Crystal	Method	Remark	Spin contribution to the Tm magnetic moment [μ_B]	experiment
hcp Tm	r2SCAN0	4f moments left out	0.40	ordered moment 7 μB (hexagonal, for Tm, neutron diffraction)